Computed values

[r2SCAN] Ti2PtPdGa2 intermetallic (space group P-6m2), mercury substitutional on gallium (next to 3 Pd, 2 Pt and 6 Ti), 25% Hg-doped: unit-cell parameter a = 4.470 Å, lattice constant c = 5.404 Å, mean dopant-site bond length (CN = 11) = 2.804 Å, ΔV/V (per-atom volumes) = 2.824 %